Simulation summary

Q: What does PBE+D3(BJ) give for ZnSiN2 (zinc silicon nitride) in R3m, no. 160?
A: The elastic stiffness coefficient c13 is 91.70 GPa, the elastic stiffness coefficient c33 is 369.6 GPa and the elastic stiffness coefficient c44 is 75.03 GPa.

Task: estimate the GGA-PBEsol result for MgCd2CoO4 in Cm (-4.5% uniaxial strain along [001]).
Answer: average volume per atom 13.6 Å^3/atom

Task: estimate the GGA-PBE result for CrMoN2 in P3m1 (remark: doubtful).
Answer: mean density of states in a window of roughly ±0.2 eV centred on E_F 0.576 states/eV per atom

Q: What does r2SCAN meta-GGA give for HfZrSiGeO8 in I-4m2, no. 119 ((001) in-plane biaxial strain of +2.4%)?
A: The calculated electronic band gap is 4.95 eV.

Q: What does DFT-LDA give for 2H-WSSe ((0001) in-plane biaxial strain of +1%)?
A: The average electron effective mass is 0.49 mₑ.

Q: What does DFT-LDA give for Y2BAlN4 in Pmm2, no. 25?
A: The average volume per atom is 11.9 Å^3/atom.

Task: estimate the DFT-LDA result for InGa2AlO6 in R3.
Answer: hole effective mass (harmonic mean over directions) 1.701 mₑ

Q: What does AM05 give for MgZn2O3 in C222, no. 21?
A: The average volume per atom is 12.0 Å^3/atom.

Q: What does r2SCAN meta-GGA give for K2VS2O7 in P2_12_12, no. 18?
A: The net magnetization is 0.25 μB per atom.

Q: What does r2SCAN meta-GGA give for YScGa2N4 in Cm, no. 8?
A: The D_calc is 5.881 g/cm^3, the nearest-neighbor distance averaged over all atoms is 2.103 angstrom, the cell parameter a is 10.46 angstrom, the b-axis length is 3.124 angstrom, the c is 5.715 angstrom and the lattice angle β of the conventional cell is 95.47 deg.

Q: What does r2SCAN+SOC give for GeSi11 in P3m1, no. 156?
A: The ΔH_f is 0.00 eV/atom.

Task: estimate the HSE06@PBE result for an atomically thin sheet of BiSbTe3.
Answer: calculated electronic band gap 1.17 eV